r2SCAN predicts that a Zn atom (bonded to 5 O; 3.43 Å from the defect) at an O vacancy (charge +2; the missing O was bonded to 2 In, 1 Ga and 1 Zn; nearest metals Ga at 2.0 Å, In at 2.1 Å, In at 2.5 Å, Zn at 2.6 Å and Zn at 3.2 Å) in amorphous phase of In-Ga-Zn-O with 4:2:3 cation stoichiometry (remark: such values missed their lab check; a learned potential made the glass) has a quadrupole coupling C_Q of ⁶⁷Zn of -11.5 MHz and a field-gradient asymmetry η of 0.58.
PW6B95-D3(BJ)//ωB97X-D3(BJ) predicts that the gas-phase reaction Ti(N(CH3)2)4 + C6H5OH → Ti(OC6H5)(N(CH3)2)3 + HN(CH3)2 (second reactant: a molecular model of a phenolic hydroxyl; surface modeled: an oxidised carbon mask, or a resist) (remark: not checked against measurements) has a reaction enthalpy at 298 K of -76.4 kJ/mol.
r2SCAN with HSE06 band edges predicts that an Y-on-Ge substitution in α-quartz germanium(IV) oxide (remark: this method missed its lab check) has a highest stable charge of 3 e and a lowest stable charge of -1 e.
LAK predicts that B1 scandium monoantimonide (r2SCAN structure) (remark: without dispersion, so weakly bound layers or chains may lie too far apart) has a ballistic conductance per area (across the (001) plane) of 0.154 ×10¹⁵ S/m², a ballistic conductance per area (across the (110) plane) of 0.158 ×10¹⁵ S/m² and a ballistic conductance per area (across the (111) plane) of 0.161 ×10¹⁵ S/m².
r2SCAN predicts that an In atom (with a share of the trapped electrons; neighbours O at 2.14, 2.18, 2.22 and 2.47 Å; nearest metal In at 2.93 Å; 1.75 Å from the defect) at an O vacancy (charge 0; the missing O was bonded to 2 In and 1 Zn; nearest metals In at 1.6 Å, In at 1.7 Å, Zn at 2.2 Å, Ga at 3.2 Å and Zn at 3.3 Å) in InGaZnO4 in a low-density amorphous state at 5.24 g/cm³ (remark: not checked against measurements; a learned potential made the glass; with the core hole its sign may differ) has an initial-state In 1s binding-energy shift (relative to its element's mean in the defect-free film) of 0.31 eV and an initial-state In 1s binding-energy shift (relative to the same atom without the defect) of 0.55 eV.
r2SCAN gives Mo substituting for Ni at the Σ5 (310)[001] symmetric tilt grain boundary in NiAl with the CsCl structure (one solute atom per 0.78 nm²) (remark: not checked against measurements; the host has moments that may be an artifact) a Rice-Wang change in the work of separation per solute atom (negative if embrittling) (solute at its most stable site on either fracture surface) of 0.46 eV, a change in the work of separation per area (solute at its most stable site on either fracture surface) of 0.09 J/m² and a free-surface segregation energy from a substitutional site in bulk NiAl (negative if bound) (solute at its most stable site on either fracture surface) of -0.80 eV.
rev-vdW-DF2 gives HfI4 adsorbed on bare Ir(111) (coverage 0.98 per nm², reacted: split into HfI3 (on Ir) and I (on Ir), 1 Hf-I bond opened) (remark: the same calculation in r2SCAN+rVV10 missed its lab check; other products may be lower) a reactive adsorption energy from the gas (negative if exothermic) of -3.98 eV.
transition-state theory on ωB97M-V//r2SCAN+rVV10 predicts that the reaction O-H* + Ru(acac)2(CO)2 → O-Ru(acac)(CO)2* + Hacac (Ru(acac)2(CO)2 = bis(acetylacetonato)dicarbonylruthenium) at a full inhibitor layer of bis(dimethylamino)dimethylsilane (bound by SiMe2(NMe2)2 + H* → SiC4H12N* + C2H7N; 2.1 per nm²), less one molecule per cell, on a-SiO2 with a surface OH coverage of 4.1 per nm² (1.45 nm² cell, gas at 10 Pa) (remark: not checked against measurements; one patch of a glass that a learned potential made; the reference layer relaxed to a lower form; the slab has a lower form; with estimated vibrations) has a log10 of the net rate per site in s⁻¹, ignoring competing reactions (150 °C) of -10.1, a log10 of the net rate per site in s⁻¹, ignoring competing reactions (250 °C) of -8.6 and a log10 of the net rate per site in s⁻¹, ignoring competing reactions (350 °C) of -7.7.
r2SCAN predicts that Ti2Cu in I4/mmm (r2SCAN structure) has a product ρλ of resistivity and mean free path (constant mean free path, along a) of 15.2 ×10⁻¹⁶ Ω m², a product ρλ of resistivity and mean free path (constant mean free path, along c) of 22.2 ×10⁻¹⁶ Ω m² and a product ρλ of resistivity and mean free path (constant mean free path, from the conductivity's mean over directions) of 16.9 ×10⁻¹⁶ Ω m².
B2GP-PLYP-D3(BJ)//ωB97X-D3(BJ) gives the gas-phase dissociative electron attachment e⁻ + GaMe2(O2CH) → GaMe2 + O2CH⁻ (remark: not checked against measurements) a thermochemical threshold energy at 0 K of 1.64 eV.
CCSD(T)//ωB97X-D3(BJ) predicts that the gas-phase reaction between Ga(CH3)3 and OH yielding Ga(CH2)(CH3)2 and H2O by abstraction has a reaction enthalpy at 298 K of -81.1 kJ/mol.
scalar-relativistic r2SCAN predicts that an isolated neutral Li–Ru atom pair (lowest electronic state found, the interaction energy over the bare nuclei's repulsion) (remark: not checked against measurements) has a screening function (0.8 Å apart) of 0.0258, a screening function (0.9 Å apart) of 0.0177, a screening function (1 Å apart) of 0.0119, a screening function (1.1 Å apart) of 0.00799, a screening function (1.2 Å apart) of 0.00536 and a screening function (1.3 Å apart) of 0.00367.
r2SCAN with spin–orbit coupling + Boltzmann transport with a constant mean free path predicts that Li2AuSn in F-43m (r2SCAN structure) (remark: the same calculation in r2SCAN missed its lab check) has an ordinary weak-field Hall coefficient at 295 K (negative if electron-like) of 2.49 ×10⁻¹⁰ m³/C.
scalar-relativistic PBE0 gives an isolated neutral C–Ge atom pair (lowest electronic state found, head-on collision, by centre-of-mass energy) (remark: not checked against measurements) a distance of closest approach (at 1000 eV) of 0.3655 Å and a distance of closest approach (at 3000 eV) of 0.2228 Å.
ωB97M-V/SMD//B3LYP-D4 with no outer waters predicts that ligand substitution in aqueous medium ([Sn(OH)4(H2O)2] + C2H2O4 ⇄ [Sn(C2O4)(OH)2(H2O)2] + 2 H2O) (ligand, in any protonation state: oxalate) (remark: not checked against measurements, and ωB97M-V/SMD's mean absolute error on binding constants is 8.1 log units) has a log10 of the equilibrium constant at 25 °C of 10.6 and a standard Gibbs energy of reaction at 25 °C of -60.4 kJ/mol.
r2SCAN predicts that As on Ge's site next to interstitial H in diamond-cubic Ge in Fd-3m (in its lowest form at each charge) has a lowest principal value of the elastic dipole (positive if it expands the crystal) (charge 0) of 1.8 eV, a middle principal value of the elastic dipole (positive if it expands the crystal) (charge 0) of 1.8 eV and a highest principal value of the elastic dipole (positive if it expands the crystal) (charge 0) of 5.7 eV.
optB88-vdW//r2SCAN+rVV10 gives the reaction [C5H7O2]* + HfCp(OMe)3 → OMe* + [C5H7O2]Hf(C5H5)(OMe)2* (HfCp(OMe)3 = (cyclopentadienyl)trimethoxohafnium) at a full inhibitor layer of acetylacetone (enol) (bound by Hacac → C5H7O2* + ½ H2; 2.7 per nm²) on W (110), bare (1.48 nm² cell) (remark: not checked against measurements) a transition-state energy (relative to the separated reactants) of 1.63 eV, an activation barrier (from the adsorbed state) of 2.42 eV and a reaction energy (from the separated reactants to the adsorbed products) of 0.60 eV.
r2SCAN-D4//ωB97X-D3(BJ) predicts that the gas-phase ion-pair formation e⁻ + MoF2Cl → MoFCl⁺ + F⁻ + e⁻ (remark: not checked against measurements) has a thermochemical threshold energy at 0 K of 10.74 eV.
ωB97M-V//ωB97X-D3(BJ) predicts that gaseous B(NCO)2 (name: bis(isocyanato)boron) (remark: not checked against measurements) has an adiabatic ionization energy of 6.47 eV.
r2SCAN+rVV10 predicts that the reaction [C4H9S]* + WF6 → F* + [C4H9S]WF5 at a full inhibitor layer of butanethiol (bound by BuSH → C4H9S* + ½ H2; 5.6 per nm²), less one molecule per cell, on clean (100) surface of TiN (1.78 nm² cell) (remark: an unconfirmed saddle; the reference layer relaxed to a lower form) has a reacting W-S distance at the transition state of 2.47 Å, a reacting F-Ti distance at the transition state of 2.12 Å, a reacting W-F distance at the transition state of 2.71 Å and a reacting S-Ti distance at the transition state of 2.58 Å.
r2SCAN gives an extra Cl atom in amorphous MoN (in one cell, at the most stable site, with nearby atoms Mo 2.45, Mo 2.46, Mo 2.52, Mo 2.63, N 2.67, N 2.67 Å away) (remark: a most stable site has a host atom moved to another place, and a lower one may have been missed; a learned potential made the glass) a Bader charge of Cl of -0.66 e, a rough partial volume of Cl of 8.2 Å³ and a largest displacement of a host atom (one of N) of 2.93 Å.
RPBE//rev-vdW-DF2 predicts that RhCp(CO)2 adsorbed on Rh(211) (remark: the same calculation in rev-vdW-DF2 missed its lab check on binding energies; a bond is so stretched that an adsorbate may be little more than its pieces) has a harmonic free energy of adsorption at 10 Pa (200 °C) of -1.19 eV, a harmonic free energy of adsorption at 10 Pa (300 °C) of -0.89 eV and a harmonic free energy of adsorption at 10 Pa (400 °C) of -0.60 eV.
ωB97M-V/SMD//B3LYP-D4 with 12 explicit outer waters gives the equilibrium in water between reactants [Ge(OH)5]⁻ + H2O2 and products [Ge(HO2)(OH)4]⁻ + H2O (ligand, in any protonation state: peroxide) (remark: not checked against measurements, and ωB97M-V/SMD's mean absolute error on binding constants is 1.8 log units) a log10 of the equilibrium constant at 25 °C of 1.8 and a standard Gibbs energy of reaction at 25 °C of -10.0 kJ/mol.
RPBE predicts that O diffusion along the Σ9 (114)[1-10] symmetric tilt grain boundary in bcc Mo (remark: the same calculation in r2SCAN missed its lab check) has a migration barrier of the interstitial O (along [1-10]) of 0.80 eV and a migration barrier of the interstitial O (along [22-1]) of 2.18 eV.